{"formula": "Ca2Nb4IrPt3", "sg": "Amm2", "xc": "r²SCAN", "remark": "doubtful: it relaxed to a cell whose proportions differ from the given one's by over 8%", "average DOS within approximately ±0.4 eV of the Fermi level [states/eV per atom]": 0.817, "shear modulus (VRH average) [GPa]": 48.20, "VRH Young's modulus [GPa]": 129.4, "Γ-point frequency of the computational cell's topmost phonon branch [cm-1]": 276.4, "enthalpy of mixing ΔH_mix from the I4/mmm end members CaNb2Ir2 and CaNb2Pt2 [meV/atom]": 14.98, "Poisson's ratio (Hill)": 0.342}